{"formula": "PbWO5", "sg": "Pm", "case": "cell parameters taken from HfWO5", "xc": "PBE0", "calculated minimum direct band gap [eV]": 3.720}
{"formula": "CuPF4", "sg": "R-3m", "xc": "DFT (LDA)", "CBM effective mass [m0]": 1.20}
{"formula": "ZrSiTe", "sg": "P4/nmm", "case": "(100) plane strained biaxially by +0.5%", "xc": "DFT-HSE06", "calculated band-gap energy [eV]": 0.00}
{"formula": "L12 ZrRh3", "xc": "SevenNet-0 (machine-learned potential)", "lowest zone-centre optic mode frequency (negative when imaginary) [1/cm]": 89.92}
{"formula": "KAsGeO", "sg": "R3m", "xc": "LAK", "remark": "doubtful: it includes the strain energy of another functional's geometry", "formation enthalpy [eV atom⁻¹]": -0.46}
{"formula": "ordered Hf0.125Zr0.875N", "sg": "C2/m", "case": "(001) plane strained biaxially by -2.25%", "xc": "DFT-r2SCAN", "N(E) within ~0.4 eV of EF [states/eV per atom]": 0.300, "energy relative to the unstrained structure [meV atom⁻¹]": 18.50, "average in-plane stress (tensile positive) [GPa]": -11.32}
{"formula": "ordered In0.5GaAl0.5O3", "sg": "Cm", "case": "+3% axial strain in the [010] direction", "xc": "SevenNet-l3i5 (machine-learned potential)", "energy relative to the unstrained structure [meV atom⁻¹]": 7.092, "uniaxial stress (+ tensile, − compressive) [GPa]": 6.498}
{"formula": "HfNbO4", "sg": "Pmmn", "xc": "r2SCAN+rVV10", "volume per atom [Å3/atom]": 10.7}
{"formula": "RbOH", "sg": "Cmcm", "case": "(001) plane strained biaxially by +1%", "xc": "revPBE", "remark": "doubtful: it relaxed to a cell whose proportions differ from the given one's by over 8%", "lowest zone-centre optic mode frequency (negative when imaginary) [1/cm]": 50.41}
{"formula": "NiAl", "sg": "P4/mmm", "case": "cell parameters taken from TiAl", "xc": "EAM (force field)", "elastic stiffness c44 [GPa]": 5.97, "Hill-averaged Poisson ratio": 0.410, "longitudinal wave velocity of the polycrystalline aggregate [km/s]": 3.707, "polycrystalline transverse sound velocity [km/s]": 1.451, "Debye temperature from elastic constants [K]": 188.9, "expt.": "unstrained NiAl (Pm-3m): Poisson's ratio 0.313 (298 K)"}
{"formula": "In2CS", "sg": "P3m1", "case": "ε_biax = +2% in the (0001) plane, all other strains zero", "xc": "DFT-PBE", "energy relative to the unstrained structure [meV atom⁻¹]": 8.646, "average in-plane stress (tensile positive) [GPa]": 3.213}
{"formula": "SrAl2PbO6", "sg": "R32", "case": "pressurized to 12 GPa", "xc": "DFT (LDA)", "remark": "doubtful: the gap is so narrow that the bands may be crossed or inverted", "calculated minimum direct band gap [eV]": 0.095}
{"formula": "hexagonal BN", "case": "+2.4% axial strain in the [1-100] direction", "xc": "GW (G₀W₀@PBE)", "calculated band-gap energy [eV]": 4.95, "expt.": "unstrained BN (hexagonal, P63/mmc): band gap 5.9 eV (direct)"}
{"formula": "HfTlAlAs2", "sg": "P-4m2", "xc": "DFT-PBEsol", "N(E) within ~0.2 eV of EF [states/eV per atom]": 0.683}
{"formula": "L11 CuNi", "sg": "R-3m", "xc": "SevenNet-0 (machine-learned potential)", "volume per atom [Å3/atom]": 11.2}
{"formula": "AgMnO2", "sg": "P63/mmc", "xc": "DFT-r2SCAN", "volume per atom [Å3/atom]": 12.4}